Calculated properties

When a periodic (110) heterostructure of alternating BaTiO3 and BaSnO3 perovskite layers (3:1 cation layers per repeat, no external stress) is calculated with HSE06 on r2SCAN+rVV10 geometries (remark: not checked against measurements), the ΔEf w.r.t. 0.75 BaTiO3 + 0.25 BaSnO3 (both perovskite) is 0.8 meV per formula unit.

When a Ga atom (bonded to 5 O; 3.65 Å from the defect) at an O vacancy holding one H (charge +1; as H on metal; the missing O was bonded to 3 Ga; nearest metals Ga at 1.7 Å, Ga at 1.9 Å, Ga at 2.8 Å, Ga at 2.9 Å and Ga at 3.2 Å) in amorphous Ga2O3 (a-Ga2O3) is calculated with HSE06 on r2SCAN geometries (remark: such values missed their lab check; a learned potential made the glass), the ⁷¹Ga NMR quadrupolar coupling parameter C_Q is -14.2 MHz.